Relaxed structures from a DFT study of Mn substituting for Sc at the coincidence interface of Al3Sc(111) with N-terminated TiN(111)

They can include metastable forms and reference structures, such as a clean host or a free molecule. Learned potentials proposed many of the starting structures, and made any amorphous part.

A periodic cell (Al54MnN48Sc17Ti36, net moment 3.7 μB), relaxed in r2SCAN with the first 36 atoms held:
156
Lattice="8.6688 5.0049 0 -8.6688 5.0049 0 2.8896 -1.6683 21.8474" pbc="T T T"
Ti 1.438 -0.829 17.757
Ti -2.889 1.67 17.79
Ti -0.014 1.67 17.79
Ti 2.89 1.67 17.79
Ti 5.765 1.67 17.79
Ti -4.341 4.185 17.79
Ti -1.451 4.177 17.757
Ti 1.438 4.185 17.79
Ti 4.328 4.176 17.757
Ti 7.218 4.185 17.79
Ti 0.001 6.675 17.79
Ti 2.876 6.675 17.79
N 0.024 -0.012 19.089
N 2.853 -0.012 19.089
N -1.451 2.543 19.089
N 4.328 2.543 19.089
N -2.866 4.993 19.089
N -0.037 4.993 19.089
N 2.913 4.993 19.089
N 5.742 4.993 19.089
N 1.438 7.548 19.089
N -4.341 2.508 19.23
N 1.438 2.508 19.23
N 7.218 2.508 19.23
Al 1.438 0.788 20.223
Al -5.83 3.368 20.223
Al -2.852 3.368 20.223
Al -0.051 3.368 20.223
Al 2.928 3.368 20.223
Al 5.728 3.368 20.223
Al 8.707 3.368 20.223
Al -1.451 5.793 20.223
Al 4.328 5.793 20.223
Sc -1.451 0.84 20.412
Sc 4.328 0.84 20.412
Sc 1.438 5.845 20.412
Sc -1.453 0.841 0.829
Al 1.438 0.83 0.846
Al -5.796 3.349 0.845
Al -2.887 3.349 0.847
Al -0.017 3.35 0.842
Al 2.892 3.35 0.848
Al 5.763 3.35 0.846
Sc -4.342 5.846 0.843
Al -1.451 5.835 0.846
Sc 1.438 5.846 0.829
Al 4.328 5.835 0.844
Al 0.003 8.355 0.843
Al -2.893 1.674 3.219
Al -0.011 1.673 3.219
Al 2.89 1.671 3.239
Sc -7.228 4.179 3.208
Al -4.341 4.185 3.239
Sc -1.455 4.18 3.208
Al 1.438 4.183 3.22
Sc 4.328 4.173 3.207
Al 7.217 4.184 3.22
Al -2.904 6.676 3.239
Al -0.001 6.677 3.22
Al 2.879 6.678 3.219
Al 0.001 0.015 5.586
Al -1.463 2.514 5.587
Sc 1.415 2.524 5.59
Al 4.329 2.469 5.63
Al -5.751 5.034 5.634
Al -2.931 5.034 5.634
Al -0.015 5.02 5.586
Al 2.88 5.001 5.585
Al 5.775 5.001 5.586
Sc -1.428 7.529 5.589
Al 1.45 7.519 5.586
Sc 4.328 7.49 5.59
Al 0.005 3.337 7.945
Al 4.328 5.861 7.944
Al -0.018 8.342 7.944
Sc -1.45 0.841 7.95
Al 1.502 0.859 7.955
Al 2.9 3.28 7.955
Al 5.756 3.279 7.957
Al -5.74 3.392 7.955
Al -2.941 3.39 7.954
Mn -4.341 5.844 8.025
Sc 1.438 5.848 7.951
Al -1.516 5.864 7.955
Sc -1.436 4.171 10.214
Sc 4.327 4.198 10.214
Sc 1.421 9.175 10.214
Al -0.043 1.649 10.393
Al -2.854 1.659 10.394
Al 2.901 1.666 10.362
Al -4.342 4.201 10.362
Al 1.443 4.225 10.394
Al 7.211 4.225 10.394
Al -2.915 6.671 10.36
Al 0.03 6.654 10.394
Al 2.841 6.664 10.393
N -4.341 2.506 11.403
N 1.433 2.515 11.404
N 7.223 2.515 11.403
N -0.041 0.027 11.534
N 2.922 0.031 11.479
N -1.45 2.473 11.533
N 4.328 2.466 11.478
N -2.936 5.036 11.479
N 0.027 5.032 11.533
N 2.85 5.033 11.534
N 5.806 5.034 11.532
N 1.438 7.478 11.533
Ti 1.444 0.833 12.823
Ti 4.327 0.842 12.833
Ti -0.011 3.346 12.831
Ti 2.894 3.342 12.821
Ti 5.762 3.343 12.822
Ti 8.667 3.347 12.829
Ti -5.79 3.353 12.823
Ti -2.892 3.353 12.821
Ti -1.458 5.838 12.822
Ti 4.327 5.84 12.83
Ti -1.452 0.841 12.861
Ti 1.438 5.847 12.862
N 1.437 -0.828 14.047
N -1.451 4.177 14.047
N 4.327 4.178 14.047
N -2.902 1.681 14.062
N 0.001 1.677 14.062
N 2.88 1.677 14.056
N 5.775 1.677 14.056
N -4.341 4.174 14.057
N 1.44 4.17 14.063
N 7.215 4.17 14.063
N -0.015 6.682 14.063
N 2.888 6.686 14.063
Ti -0.005 0.008 15.309
Ti 2.885 0.008 15.302
Ti -4.341 2.51 15.307
Ti -1.453 2.511 15.308
Ti 1.439 2.509 15.307
Ti 4.328 2.507 15.302
Ti 7.216 2.509 15.307
Ti -2.898 5.013 15.302
Ti -0.01 5.013 15.309
Ti 2.884 5.009 15.308
Ti 5.772 5.009 15.309
Ti 1.44 7.516 15.308
N -1.451 0.841 16.567
N 1.44 0.847 16.552
N 4.328 0.84 16.566
N -5.779 3.341 16.552
N -2.902 3.341 16.552
N 0 3.339 16.552
N 2.878 3.338 16.552
N 5.778 3.339 16.552
N 8.656 3.339 16.552
N 1.439 5.845 16.567
N -1.453 5.852 16.552
N 4.328 5.854 16.553

A periodic cell (Al54MnN48Sc17Ti36, net moment 3.3 μB), relaxed in r2SCAN with the first 36 atoms held:
156
Lattice="8.6688 5.0049 0 -8.6688 5.0049 0 2.8896 -1.6683 21.8474" pbc="T T T"
Ti 1.438 -0.829 17.757
Ti -2.889 1.67 17.79
Ti -0.014 1.67 17.79
Ti 2.89 1.67 17.79
Ti 5.765 1.67 17.79
Ti -4.341 4.185 17.79
Ti -1.451 4.177 17.757
Ti 1.438 4.185 17.79
Ti 4.328 4.176 17.757
Ti 7.218 4.185 17.79
Ti 0.001 6.675 17.79
Ti 2.876 6.675 17.79
N 0.024 -0.012 19.089
N 2.853 -0.012 19.089
N -1.451 2.543 19.089
N 4.328 2.543 19.089
N -2.866 4.993 19.089
N -0.037 4.993 19.089
N 2.913 4.993 19.089
N 5.742 4.993 19.089
N 1.438 7.548 19.089
N -4.341 2.508 19.23
N 1.438 2.508 19.23
N 7.218 2.508 19.23
Al 1.438 0.788 20.223
Al -5.83 3.368 20.223
Al -2.852 3.368 20.223
Al -0.051 3.368 20.223
Al 2.928 3.368 20.223
Al 5.728 3.368 20.223
Al 8.707 3.368 20.223
Al -1.451 5.793 20.223
Al 4.328 5.793 20.223
Sc -1.451 0.84 20.412
Sc 4.328 0.84 20.412
Sc 1.438 5.845 20.412
Sc -1.453 0.842 0.827
Al 1.438 0.831 0.843
Al -5.796 3.349 0.841
Al -2.889 3.349 0.847
Al -0.016 3.349 0.845
Al 2.891 3.349 0.844
Al 5.763 3.349 0.842
Sc -4.341 5.846 0.827
Al -1.452 5.836 0.846
Sc 1.436 5.845 0.826
Al 4.327 5.836 0.843
Al 0.002 8.354 0.844
Al -2.893 1.673 3.22
Al -0.011 1.673 3.22
Al 2.886 1.673 3.216
Sc -7.232 4.177 3.2
Al -4.341 4.182 3.221
Sc -1.452 4.177 3.212
Al 1.437 4.182 3.221
Sc 4.327 4.177 3.2
Al 7.217 4.181 3.216
Al -2.9 6.677 3.22
Al -0.003 6.677 3.22
Al 2.879 6.678 3.215
Al -0.012 0.009 5.574
Sc -4.335 2.514 5.598
Al -1.452 2.515 5.597
Sc 1.432 2.515 5.598
Al 4.327 2.505 5.573
Al -5.783 5.016 5.574
Al -2.893 5.01 5.597
Al -0.011 5.01 5.598
Al 2.879 5.016 5.573
Al 5.777 5.014 5.574
Sc -1.452 7.507 5.598
Al 1.439 7.51 5.573
Al 1.426 0.867 7.948
Al -5.757 3.343 7.949
Al 2.857 3.343 7.946
Al 5.788 3.321 7.949
Al 4.341 5.872 7.947
Al -0.021 8.326 7.947
Al -2.877 3.355 8.009
Al -0.026 3.355 8.01
Al -1.452 5.825 8.008
Sc 7.218 5.817 7.952
Sc -4.366 5.863 7.952
Sc 1.465 5.862 7.952
Mn -1.451 4.18 10.131
Sc -7.231 4.18 10.226
Sc 4.327 4.18 10.226
Al -2.822 1.689 10.402
Al -0.08 1.688 10.401
Al 2.928 1.65 10.401
Al -4.294 4.239 10.402
Al 1.39 4.239 10.403
Al 7.216 4.232 10.4
Al -2.923 6.613 10.401
Al 0.021 6.612 10.402
Al 2.839 6.656 10.399
N -4.333 2.517 11.375
N 1.432 2.517 11.374
N 7.218 2.504 11.374
N -0.039 0.029 11.528
N 2.917 0.027 11.527
N -1.451 2.49 11.53
N 4.33 2.474 11.528
N -2.916 5.026 11.531
N 0.014 5.026 11.53
N 2.849 5.031 11.529
N 5.805 5.035 11.528
N 1.437 7.479 11.528
Ti 1.435 0.835 12.827
Ti 5.766 3.344 12.828
Ti 8.67 3.344 12.827
Ti -5.789 3.35 12.828
Ti -2.878 3.354 12.814
Ti -0.024 3.354 12.815
Ti 2.887 3.351 12.827
Ti -1.452 5.825 12.814
Ti 4.331 5.84 12.827
Ti 4.31 0.852 12.867
Ti 7.217 5.826 12.866
Ti 1.456 5.857 12.867
N 1.438 -0.827 14.049
N -1.452 4.178 14.047
N 4.328 4.178 14.049
N -2.9 1.681 14.058
N -0.004 1.681 14.058
N 2.874 1.68 14.065
N 5.779 1.675 14.058
N -4.338 4.172 14.059
N 1.435 4.172 14.059
N 7.217 4.167 14.065
N -0.014 6.68 14.059
N 2.891 6.686 14.065
Ti -0.007 0.007 15.308
Ti 2.883 0.007 15.309
Ti -1.451 2.511 15.304
Ti 1.443 2.507 15.307
Ti 4.328 2.509 15.309
Ti 7.217 2.515 15.308
Ti -2.895 5.011 15.304
Ti -0.008 5.011 15.304
Ti 2.883 5.012 15.309
Ti 5.773 5.012 15.309
Ti 1.439 7.514 15.308
Ti 4.323 7.511 15.308
N -1.451 0.841 16.567
N 1.438 0.847 16.553
N 4.329 0.84 16.567
N -5.779 3.34 16.554
N -2.903 3.339 16.552
N 0.001 3.339 16.552
N 2.877 3.34 16.554
N 5.778 3.34 16.554
N 8.657 3.34 16.553
N 1.438 5.845 16.566
N -1.451 5.854 16.552
N 4.328 5.852 16.554

A slab (Al54MnN48Sc17Ti36, net moment 2.1 μB), relaxed in r2SCAN with the first 36 atoms held:
156
Lattice="8.6688 5.0049 0 -8.6688 5.0049 0 0 0 33.49" pbc="T T F"
Ti -2.889 1.67 12.505
Ti -0.014 1.67 12.505
Ti 2.89 1.67 12.505
Ti -7.231 4.176 12.472
Ti -4.341 4.185 12.505
Ti -1.452 4.176 12.472
Ti 1.438 4.185 12.505
Ti 4.328 4.176 12.472
Ti 7.217 4.185 12.505
Ti -2.904 6.675 12.505
Ti 0.001 6.675 12.505
Ti 2.876 6.675 12.505
N -1.452 2.543 13.804
N 4.328 2.543 13.804
N -8.645 4.993 13.804
N -5.816 4.993 13.804
N -2.866 4.993 13.804
N -0.037 4.993 13.804
N 2.913 4.993 13.804
N 5.742 4.993 13.804
N 1.438 7.548 13.804
N -4.341 2.508 13.945
N 1.438 2.508 13.945
N -1.451 7.513 13.945
Al -5.83 3.368 14.939
Al -2.852 3.368 14.939
Al -0.051 3.368 14.939
Al 2.928 3.368 14.939
Al 5.728 3.368 14.939
Al -7.231 5.793 14.939
Al -1.451 5.793 14.939
Al 4.328 5.793 14.939
Al 0.038 8.373 14.939
Sc -1.452 0.84 15.127
Sc -4.341 5.845 15.127
Sc 1.438 5.845 15.127
N -0.006 0.004 6.502
N -4.341 2.507 6.503
N -1.451 2.507 6.502
N 1.439 2.507 6.503
N 4.328 2.507 6.502
N -5.786 5.009 6.502
N -2.896 5.009 6.502
N -0.006 5.009 6.502
N 2.884 5.009 6.502
N 5.773 5.009 6.502
N -1.451 7.512 6.503
N 1.439 7.512 6.502
Ti -1.451 0.839 7.33
Ti 1.439 0.838 7.332
Ti -5.786 3.341 7.332
Ti -2.895 3.341 7.332
Ti -0.006 3.341 7.332
Ti 2.884 3.341 7.332
Ti 5.773 3.341 7.332
Ti -4.341 5.843 7.33
Ti -1.451 5.843 7.332
Ti 1.439 5.844 7.33
Ti 4.328 5.843 7.332
Ti -0.006 8.346 7.332
N -2.896 1.673 8.868
N -0.007 1.673 8.868
N 2.884 1.673 8.868
N -7.23 4.176 8.866
N -4.341 4.176 8.868
N -1.451 4.176 8.866
N 1.439 4.176 8.868
N 4.328 4.176 8.866
N 7.218 4.176 8.868
N -2.896 6.678 8.868
N -0.006 6.678 8.868
N 2.883 6.678 8.868
Ti -0.008 0.007 10.025
Ti -4.341 2.508 10.033
Ti -1.451 2.506 10.025
Ti 1.439 2.508 10.033
Ti 4.328 2.506 10.025
Ti -5.783 5.011 10.025
Ti -2.898 5.012 10.024
Ti -0.004 5.011 10.025
Ti 2.882 5.012 10.025
Ti 5.775 5.011 10.025
Ti -1.451 7.513 10.033
Ti 1.439 7.511 10.025
N -1.451 0.84 11.29
N 1.438 0.844 11.277
N -5.782 3.34 11.276
N -2.9 3.34 11.276
N -0.003 3.34 11.276
N 2.879 3.34 11.277
N 5.777 3.34 11.276
N -4.341 5.845 11.29
N -1.451 5.849 11.277
N 1.438 5.845 11.29
N 4.328 5.849 11.277
N -0.01 8.345 11.277
Al -2.905 1.682 17.402
Al 0.003 1.682 17.402
Al 2.874 1.682 17.404
Sc -7.231 4.178 17.384
Al -4.342 4.165 17.399
Sc -1.451 4.178 17.384
Al 1.438 4.165 17.401
Sc 4.328 4.178 17.384
Al -2.886 6.687 17.4
Al -0.016 6.686 17.402
Al 2.893 6.687 17.4
Al -1.452 9.17 17.399
Sc -4.342 2.511 19.75
Al -0.007 0.006 19.771
Al -1.454 2.513 19.772
Sc 1.437 2.511 19.757
Al 4.328 2.513 19.773
Al -5.788 5.011 19.772
Al -2.895 5.012 19.771
Al -0.009 5.014 19.772
Al 2.883 5.014 19.77
Al 5.769 5.012 19.771
Sc -1.452 7.516 19.75
Al 1.438 7.519 19.772
Sc -1.451 0.847 22.137
Al 1.436 0.839 22.135
Al -5.79 3.347 22.127
Al -2.896 3.349 22.127
Al -0.014 3.35 22.132
Al 5.769 3.349 22.128
Al 2.887 3.35 22.132
Al -1.454 5.848 22.13
Sc 1.436 5.845 22.137
Al 4.327 5.848 22.13
Sc -4.347 5.852 22.137
Al -0.006 8.352 22.127
Al -2.866 1.674 24.535
Al -0.02 1.675 24.538
Al 2.888 1.675 24.538
Al -4.357 4.217 24.53
Sc -1.479 4.197 24.466
Al 1.435 4.195 24.536
Sc 4.347 4.197 24.466
Al 7.225 4.217 24.531
Al -2.935 6.679 24.536
Al 0.012 6.66 24.536
Al 2.856 6.659 24.534
Sc 1.434 9.16 24.466
Mn 1.432 2.523 26.598
Sc -4.347 2.523 26.813
Sc -1.458 7.527 26.816
Al -0.007 0.07 26.948
Al -1.41 2.499 26.949
Al 0.029 4.993 26.949
Al 2.836 4.992 26.944
Al 4.276 2.499 26.952
Al -5.798 5.076 26.952
Al -2.949 5.052 26.978
Al 5.813 5.053 26.982
Al 1.433 7.471 26.98

A slab (Al54MnN48Sc17Ti36, net moment 2.9 μB), relaxed in r2SCAN with the first 36 atoms held:
156
Lattice="8.6688 5.0049 0 -8.6688 5.0049 0 0 0 33.49" pbc="T T F"
Ti -2.889 1.67 12.505
Ti -0.014 1.67 12.505
Ti 2.89 1.67 12.505
Ti -7.231 4.176 12.472
Ti -4.341 4.185 12.505
Ti -1.452 4.176 12.472
Ti 1.438 4.185 12.505
Ti 4.328 4.176 12.472
Ti 7.217 4.185 12.505
Ti -2.904 6.675 12.505
Ti 0.001 6.675 12.505
Ti 2.876 6.675 12.505
N -1.452 2.543 13.804
N 4.328 2.543 13.804
N -8.645 4.993 13.804
N -5.816 4.993 13.804
N -2.866 4.993 13.804
N -0.037 4.993 13.804
N 2.913 4.993 13.804
N 5.742 4.993 13.804
N 1.438 7.548 13.804
N -4.341 2.508 13.945
N 1.438 2.508 13.945
N -1.451 7.513 13.945
Al -5.83 3.368 14.939
Al -2.852 3.368 14.939
Al -0.051 3.368 14.939
Al 2.928 3.368 14.939
Al 5.728 3.368 14.939
Al -7.231 5.793 14.939
Al -1.451 5.793 14.939
Al 4.328 5.793 14.939
Al 0.038 8.373 14.939
Sc -1.452 0.84 15.127
Sc -4.341 5.845 15.127
Sc 1.438 5.845 15.127
N -0.006 0.004 6.503
N -4.341 2.507 6.504
N -1.451 2.507 6.502
N 1.439 2.507 6.504
N 4.328 2.507 6.502
N -5.786 5.009 6.503
N -2.896 5.009 6.503
N -0.006 5.009 6.503
N 2.884 5.009 6.503
N 5.773 5.009 6.503
N -1.451 7.512 6.504
N 1.439 7.512 6.503
Ti -1.451 0.839 7.33
Ti 1.439 0.838 7.332
Ti -5.786 3.341 7.332
Ti -2.895 3.341 7.332
Ti -0.006 3.341 7.332
Ti 2.884 3.341 7.332
Ti 5.773 3.341 7.332
Ti -4.341 5.843 7.33
Ti -1.451 5.843 7.332
Ti 1.439 5.843 7.33
Ti 4.328 5.843 7.332
Ti -0.006 8.346 7.332
N -2.896 1.673 8.868
N -0.007 1.673 8.868
N 2.884 1.673 8.868
N -7.23 4.176 8.867
N -4.341 4.176 8.868
N -1.451 4.176 8.866
N 1.439 4.176 8.868
N 4.328 4.176 8.867
N 7.218 4.176 8.868
N -2.896 6.678 8.868
N -0.006 6.678 8.868
N 2.883 6.678 8.868
Ti -0.008 0.007 10.025
Ti -4.341 2.508 10.033
Ti -1.451 2.506 10.025
Ti 1.439 2.508 10.033
Ti 4.328 2.506 10.025
Ti -5.783 5.011 10.025
Ti -2.897 5.012 10.024
Ti -0.004 5.011 10.025
Ti 2.882 5.012 10.025
Ti 5.775 5.011 10.025
Ti -1.451 7.513 10.033
Ti 1.439 7.511 10.025
N -1.451 0.84 11.29
N 1.438 0.844 11.277
N -5.782 3.34 11.277
N -2.9 3.34 11.277
N -0.003 3.34 11.276
N 2.879 3.34 11.277
N 5.777 3.34 11.276
N -4.341 5.845 11.29
N -1.451 5.849 11.277
N 1.438 5.845 11.29
N 4.328 5.849 11.277
N -0.01 8.345 11.277
Al -2.908 1.682 17.401
Al 0.005 1.683 17.398
Al 2.872 1.682 17.399
Sc -7.231 4.178 17.385
Al -4.343 4.163 17.398
Sc -1.452 4.178 17.394
Al 1.438 4.163 17.398
Sc 4.327 4.178 17.384
Al -2.885 6.689 17.399
Al -0.017 6.689 17.401
Al 2.893 6.688 17.397
Al -1.452 9.169 17.396
Sc 1.434 2.512 19.75
Al -0.008 0.009 19.767
Sc -4.341 2.512 19.75
Al -1.453 2.518 19.781
Al 4.327 2.514 19.768
Al -5.789 5.011 19.768
Al -2.892 5.01 19.781
Al -0.014 5.009 19.781
Al 2.882 5.011 19.767
Al 5.769 5.013 19.768
Sc -1.453 7.513 19.75
Al 1.436 7.518 19.768
Al 1.428 0.852 22.139
Al -5.779 3.349 22.136
Al 2.87 3.349 22.135
Al 5.773 3.337 22.136
Sc 7.214 5.829 22.116
Sc -4.364 5.861 22.117
Sc 1.454 5.861 22.117
Al 4.331 5.857 22.139
Al -0.013 8.342 22.137
Al -2.874 3.361 22.157
Al -0.034 3.361 22.156
Al -1.455 5.821 22.159
Mn -1.455 4.18 24.346
Al -2.858 1.722 24.516
Al -0.057 1.722 24.514
Sc -7.235 4.185 24.461
Al -4.284 4.201 24.511
Al 1.372 4.203 24.511
Sc 4.319 4.184 24.462
Al 7.211 4.229 24.521
Al -2.886 6.625 24.517
Al -0.028 6.627 24.517
Al -5.752 6.663 24.524
Al 2.838 6.663 24.523
Sc 1.459 2.506 26.819
Sc 4.291 7.51 26.82
Sc -1.46 7.56 26.822
Al -0.042 0.05 26.935
Al -1.459 2.567 26.878
Al -5.754 5.031 26.942
Al -2.861 4.998 26.875
Al -0.057 4.999 26.878
Al 2.835 5.032 26.936
Al 5.79 5.053 26.938
Al -4.334 7.491 26.943
Al 1.418 7.49 26.942
